* normal spinel magnesium aluminium oxide, palladium at an interstitial site (Pdᵢ): r²SCAN nearest-neighbour Pd–O distance, charge state +3 2.00 angstrom, nearest-neighbour Pd–O distance, charge state +2 2.03 angstrom, nearest-neighbour Pd–O distance, charge state +1 1.89 angstrom, nearest-neighbour Pd–O distance, charge state 0 1.92 angstrom, nearest-neighbour Pd–O distance, charge state -2 2.16 angstrom
* non-crystalline Nb₂O₅, reaction Nb-O + NH3 → Nb-NH2 + H-O of one molecule with one Nb-O bond, single typical site: bond length 2.05 Å, Nb under attack with 7 O neighbors, departing O with 2 Nb neighbors and a bond angle of 110°: transition-state theory on r2SCAN+rVV10 (remark: not checked against measurements; a learned potential made the glass; other bonds change too; includes the molecule's move from another atom, where it may react more easily; the attacked bond doesn't fully break; no tunnelling or back reaction) log10 of the pre-exponential factor in s⁻¹ at 25 °C, including the zero-point contribution 14.8, log10 of the pre-exponential factor in s⁻¹ at 400 °C, including the zero-point contribution 13.4, log10 of the pre-exponential factor in s⁻¹ at 900 °C, including the zero-point contribution 13.0
* bare wurtzite ZnO(10-10), ordered monolayer of the thiol C2H6S (R-SH → RS* + H*, R = ethyl, H* on a surface anion), 3.98 molecules per nm², 2 per cell: rev-vdW-DF2 average number of bonds to the surface 1.5 per molecule, mean bond length between adsorbate S and surface Zn 2.35 angstrom
* otherwise adsorbate-free AlN(101̄0), reaction N2H4(g) + H* → N2H3* + H2(g) (exchange with a surface group; the molecule's H atom bonds to the surface group's H atom, and the rest of the molecule stays on the surface) at a surface Al atom, 1.23 nm² surface cell: r2SCAN+rVV10 (remark: not checked against measurements; a higher saddle may lie on the way; the barrier may be largely the molecule's release from another site; the saddle covers only a later part of the step; the saddle may be that of another motion) activation energy from the adsorbed state 1.63 eV, E(TS) − E(separated reactants) -1.21 eV, overall Ea (max. rise from any state to a later state, incl. desorption) 1.88 eV
* fluorinated α-Al2O3(0001), with 15.3 F per nm², ligand transfer F* + SiBr4 → Br* + SiFBr3, which hands Br to a top Al atom (originally bonded to 3 O and 3 F), 1.37 nm² cell: r2SCAN+rVV10 Br-Al separation at the saddle point (bond formed in the reaction) 2.34 angstrom, Si-F separation at the saddle point (bond formed in the reaction) 1.81 angstrom, r(Si-Br) at the TS, bond broken 2.65 angstrom, r(F-Al) at the TS, bond broken 1.83 angstrom, lower limit of the imaginary vibrational frequency at the transition state 43 cm-1
* bare (100)-oriented MgO surface, ordered monolayer of the alcohol C4H10O (R-OH → RO* + H*, R = butyl, H* on a surface anion): r2SCAN+rVV10 on rev-vdW-DF2 geometries (remark: this kind of calculation missed its lab check; at one density or more, protons moved, so the layer isn't quite the equation's product) grafting density σ with minimum energy per molecule (σ = 3.25, 3.79 or 4.55) 3.25 molecules/nm²
* a single Mg adatom on bare NiSi(010), in the setting Pnma, whose b is the shortest axis, unreacted with the surface: r2SCAN+rVV10 (remark: this method missed its lab check; the thin slab distorts; the surface is metastable, as it has a lower form) energy gain on adsorption of an isolated atom, E(slab) + E(free atom) − E(adatom/slab) 2.69 eV
* (CH3)3SiCl adsorbed on the clean IrO₂(110) surface, coverage 0.83 per nm², reacted: split into SiC2H6Cl (on Ir and O) and CH3 (on Ir), 1 Si-C bond opened: vdW-DF2 (remark: the same calculation in r2SCAN+rVV10 missed its lab check; the thin slab distorts; other products may be lower) adsorption energy with surface reaction, referenced to the gas-phase molecule (exothermic negative) -3.65 eV